Computed values

When the gas-phase dissociation Se2 → Se + Se (parent molecule: diselenium) is calculated with PBE0-D3(BJ)//ωB97X-D3(BJ) (remark: not checked against measurements), the 0 K bond dissociation energy is 3.51 eV.